Calculated properties

With r²SCAN, we obtain for hydrogen-doped TiO2 in the anatase (I41/amd) structure (H on 1.56% of O sites, 9.1×10²⁰ H atoms per cm³) (periodic array of neutral dopants, at the undoped r2SCAN lattice, site symmetry mm2) (remark: not checked against measurements) a mean nearest-neighbor distance of H of 2.041 Å, a shortest nearest-neighbor distance of H of 2.015 Å, a longest nearest-neighbor distance of H of 2.093 Å, a displacement of H from the lattice site of 0.02 Å and a mean nearest-neighbor distance of the replaced atom in the undoped host of 1.951 Å.